| crystal | system | theory | remark | isotropic ²⁷Al HFCC [MHz] | ²⁷Al dipolar hyperfine coupling b (A∥ = a_iso + 2b) [MHz] |
|---|---|---|---|---|---|
| AlN | Ca_Al-Li_Al associate, charge -2, spin 1/2, about Cs symmetry, nucleus: Al with 4 N at 1.88 to 1.91 Å, 3.21 Å from the atom with the most spin | r2SCAN on HSE06 geometries | the isotropic part lacks core polarization | 1.07 | 0.63 |